| crystal | method | log₁₀ of the surface density of islands in 1/cm² | relative exposed seed area (1 ML deposited) [%] |
|---|---|---|---|
| Pd(100) homoepitaxy at 480 K and a deposition rate of 0.1 ML/s | PBE barriers and bonds in kinetic Monte Carlo | 12.19 | 6.58 |
| homoepitaxial Ag(100) film grown at 0.001 ML/s, 220 K and +2% strain | PBE barriers and bonds in kinetic Monte Carlo | 12.83 | 5.35 |
| Rh on Rh(100), at 570 K and 0.05 ML/s | PBE barriers and bonds in kinetic Monte Carlo | 12.46 | 11.6 |
| Ag/Pd(100) (T = 250 K, F = 0.2 ML/s) | PBE barriers and bonds in kinetic Monte Carlo | 13.06 | 15.6 |
| homoepitaxial Al(100) film grown at 2 ML/s, 320 K and −2% strain | PBE barriers and bonds in kinetic Monte Carlo | 12.88 | 8.30 |
| Cu on Cu(100) at +2% strain, at 325 K and 0.1 ML/s | PBE barriers and bonds in kinetic Monte Carlo | 12.94 | 6.44 |
| Au/Pd(100) (T = 273 K, F = 0.001 ML/s) | PBE barriers and bonds in kinetic Monte Carlo | 12.64 | 2.73 |